Computed values

## (010)-oriented WMo2Ge6 surface (Immm, No. 71), d_slab = 8.2 Å
optB88-vdW results
vacuum work function: 4.56 eV

## (101)-oriented Ti5AlSb2 surface (I4/mcm, No. 140), d_slab = 6.9 Å
r2SCAN results
vacuum work function: 3.79 eV

## (100)-oriented CuAuSn surface (I4/mmm, No. 139), d_slab = 6.1 Å
r2SCAN results
remark: doubtful: the k-mesh, or the interpolation on it, may be too coarse
vacuum work function: 4.55 eV

## (010)-oriented Zr2TiRuN4 surface (P2_1/m, No. 11), d_slab = 4.8 Å
r2SCAN results
vacuum work function: 3.19 eV

## (10-10)-oriented CaCu2Si surface (P6_3/mmc, No. 194), d_slab = 3.5 Å
PBEsol results
vacuum work function: 3.37 eV

## (10-11)-oriented hcp Ru surface (P6_3/mmc, No. 194), d_slab = 6.1 Å
r²SCAN+D3(BJ)-ATM results
vacuum work function: 4.91 eV
measured: Ru (hcp, P63/mmc): work function 4.52 eV (photoelectric)

## MgRuGa (Amm2), (100) surface, 10.5 Å film
LDA results
vacuum work function: 4.44 eV

## (11-20)-oriented Ba2PtSi surface (R3m, No. 160), d_slab = 8.6 Å
PBEsol results
vacuum work function: 2.46 eV

## (100)-oriented LaAgSb2 surface (P4/nmm, No. 129), d_slab = 4.4 Å
r2SCAN results
vacuum work function: 4.38 eV

## (010)-oriented La3PtCu surface (C2/m, No. 12), d_slab = 8.1 Å
HSE06 results
vacuum work function: 2.85 eV

## (100)-oriented Ti3GaAl2 surface (C2/m, No. 12), d_slab = 16.9 Å
PBEsol results
vacuum work function: 4.02 eV

## (001)-oriented Sc6Ru5Ge surface (Immm, No. 71), d_slab = 20.2 Å
HSE06 results
vacuum work function: 4.01 eV

## (10-10)-oriented BaCu2Al surface (P6_3/mmc, No. 194), d_slab = 3.7 Å
PBEsol results
remark: doubtful
vacuum work function: 3.63 eV

## SrLaIn, film, in (10-10) orientation,, slab thickness of about 10 Å
r²SCAN+SOC results
vacuum work function: 3.21 eV

## (100)-oriented BaPt4Al4 surface (I4/m, No. 87), d_slab = 8.7 Å
r²SCAN+SOC results
vacuum work function: 4.31 eV

## Ag3Al (P-6m2), (11-20) surface, 4.3 Å film
HISS results
vacuum work function: 4.44 eV